Simulation summary

rev-vdW-DF2//r2SCAN+rVV10 predicts that the reaction Zr(OiPr)2* + iPrOH(g) → Zr(OiPr)3* + H* (on O) at a top Zr atom (originally bonded to 6 O) on bare monoclinic ZrO2(-111) (1.33 nm² cell) (remark: not checked against measurements; a state may be metastable; crowded by its periodic images) has a reaction energy of the ligand's uptake of -0.48 eV.